Calculated properties

Compound & Symmetry & Method & Theoretical bandgap energy [eV] \\
\hline
K$_{2}$NaAlH$_{6}$ & Fm-3m & HSE06 & 3.45 \\
PtSc$_{6}$Cl$_{10}$ & P-1 & r2SCAN+rVV10 & 0.73 \\